{"formula": "Rh(C2H4)2(acac) adsorbed on Rh(111) precovered with 23.5 B per nm²", "case": "1.57 nm² cell, acac: acetylacetonate", "xc": "optB88-vdW//rev-vdW-DF2", "remark": "the same calculation in rev-vdW-DF2 missed its lab check on clean surfaces; an adsorbed state may be short-lived; it may split as it lands; the layer has a lower arrangement that the search missed; the search may have missed a lower arrangement of the layer; it binds differently on the clean surface", "ΔΔE_ads vs. clean surface (positive = weaker binding) [eV]": 0.38}
{"formula": "chlorinated monoclinic HfO2(-111), with 9.2 Cl per nm²", "case": "ligand transfer Cl* + Al(CH3)3 → CH3* + AlCl(CH3)2, which hands CH3 to a top Hf atom (originally bonded to 4 O and 3 Cl), 1.31 nm² cell", "xc": "r2SCAN+rVV10", "remark": "this method missed its lab check on barriers; a lower path may exist; includes the strain of a crowded layer", "activation energy from the adsorbed state [eV]": 1.30, "ETS − E_separated reactants [eV]": 0.70, "overall energy barrier, desorption included (largest energy rise from any state to any later state) [eV]": 1.30}
{"formula": "2H-WS2 (P63/mmc) with As on 1% of the S sites (3.7×10²⁰ cm⁻³)", "case": "bulk layered crystal, periodic array of neutral dopants, at the undoped r2SCAN+rVV10 lattice, no spin-orbit coupling", "xc": "TASK on r2SCAN+rVV10 geometries", "remark": "the same calculation in HSE06 missed its lab check", "optical (conductivity) effective mass of holes [m_0]": 0.699, "bare plasma frequency ωp [eV]": 0.852}
{"formula": "HBr-covered rutile TiO₂(110) (5.2 HBr/nm², initially bare)", "case": "reaction HBr(g) → HBr(surface, split or whole), 1.15 nm² cell", "xc": "HSE06//r2SCAN+rVV10", "remark": "not checked against measurements; its electronic state is in doubt; sensitive to the slab's thickness", "mean energy change of the reaction on going from zero to this coverage [eV]": -0.46, "avg. reaction energy, initial coverage 3.5 nm⁻², final coverage as stated [eV]": 0.58}